Simulation summary

At the r²SCAN+rVV10 level, an ultrathin sheet of ordered W₀.₅Mo₀.₅STe in Pm (2-layer-thick film) shows a spectral absorptance of the suspended film at a wavelength of 589 nm of 18.60 % and a spectral absorptance of the suspended film at a wavelength of 193 nm of 23.74 %.